With r2SCAN meta-GGA, we obtain for CrNi5Ir6 [C2/m] a density of states at the Fermi level of 1.02 per eV per atom. Calculations on Y2AuGa [P21/m] with r2SCAN meta-GGA yield a density of states at the Fermi level of 0.37 per eV per atom.